First-principles data

Task: estimate the DFT-r2SCAN result for LiMgP in #215.
Answer: crystal density 1.89 g/cc, energy above the lowest-energy combination of other phases 20 meV atom⁻¹ and E_coh 3.11 eV per atom

Task: estimate the DFT-r2SCAN result for Zr6Tc5Pt in Immm.
Answer: cell volume per atom 17.7 Å³/atom

Task: estimate the r2SCAN+rVV10 result for the KPb4S5(110) surface in #87.
Answer: E_surf 0.40 J m⁻²

Task: estimate the DFT-r2SCAN result for Ti3PbO in #63.
Answer: maximum local magnetic moment 0.45 μB, saturation magnetic polarisation J_s 0.00 T, absolute spin polarisation at the Fermi level 0.00 % and energy of the lowest non-ferromagnetic order relative to the ferromagnetic state -10 meV per magnetic atom

Task: estimate the DFT-HSE06 result for SrMnBiF in #129.
Answer: calculated energy gap 1.33 eV

Q: What does derived from AMSET without the carriers' screening of phonons (r2SCAN's bands fitted to HSE06's, with spin-orbit coupling), and from the phonons' Boltzmann equation (r2SCAN+rVV10) give for Ag2Al2Te3Se in #5?
A: The figure of merit zT at 600 K and optimal electron doping, with κ_l scaled from its 300 K value is 0.52.

Q: What does strained cells' levels (r2SCAN, without spin-orbit coupling) give for AgCd2GaTe4 in #121 (temperature: 900, bands: hse06, carriers: holes, doping: 19)?
A: The hole deformation potential Ξ_h is 2.5 eV.

Task: estimate the AMSET without the carriers' screening of phonons (r2SCAN's bands fitted to HSE06's, with spin-orbit coupling) result for AgGaSnSe4 in I-4.
Answer: Fröhlich scattering fraction for holes in the impurity-free crystal at 600 K 92 %, ratio of the maximum p-type power factor along the best axis to the worst-axis power factor at the same carrier concentration (AMSET, 600 K) 1.1, AMSET best-axis power factor S²σ at optimal hole doping at 600 K 8.7 μW/(cm K²), electrical conductivity σ computed with AMSET for 10¹⁹ cm⁻³ hole doping at 600 K 10 S/cm and hole mobility at p = 10¹⁹ cm⁻³ and 600 K (AMSET) 6 cm2/V·s

Q: What does AMSET, without screening, in r2SCAN with spin-orbit coupling give for Ga2SiS in I-42d (temperature: 600, carriers: electrons, doping: 19)?
A: The Seebeck coefficient calculated with AMSET at 600 K and an electron concentration of 10¹⁹ cm⁻³ is -408 μV/K.

Q: What does DFT-r2SCAN give for the Sc3TiN4(201) surface in #65?
A: The WF is 2.49 eV.

Task: estimate the DFT-r2SCAN result for Fe3P in #225.
Answer: calculated energy gap 0.00 eV

Task: estimate the DFT-r2SCAN result for Pd4AuB in C2/c.
Answer: magnetization M 0.00 Bohr magnetons per atom